With AK13, we obtain for BeCdGe2Sb4 (I-4) a reciprocal of the direction-averaged inverse hole effective mass of 0.091 m0.